Calculated properties

Compound; Symmetry; Case; Functional; Remark; Result
YScAlN3; P3m1, #156; under uniaxial strain of +1% in the [0001] direction; GGA-PBEsol; -; "strain energy 1.318 meV/atom; uniaxial stress (+ tensile, − compressive) 3.921 GPa"
Ni2GeO4; Fd-3m; at 12 GPa; HSE12s; without LO-TO splitting; ω_max(Γ) 855 cm^-1
FrRbK2OBr2; I4mm, #107; -; HSE; -; theoretical band gap 2.16 eV
MgTi2Sn; P4/mmm, #123; -; PET-MAD-S 1.6 (machine-learned potential); -; "shear modulus (VRH average) 54.03 GPa; E_Hill 135.1 GPa; C11 136.1 GPa; C12 68.83 GPa; C13 63.54 GPa; C33 147.8 GPa"
Ta6IrPd; I4/mmm, #139; -; r²SCAN; -; density of states N(E) averaged over approximately EF ± 0.2 eV 0.817 states/eV per atom
Ti3HfC3N; Amm2, #38; -; r²SCAN+D3(BJ)-ATM+SOC; -; density of states N(E) averaged over approximately EF ± 0.2 eV 0.211 states/eV per atom
Cd7S4Te3; R3m, #160; -; r²SCAN; -; mean atomic volume 29.3 Å^3/atom
InAl2NP2; Imm2, #44; -; r²SCAN; -; conduction-band effective mass 0.19 m₀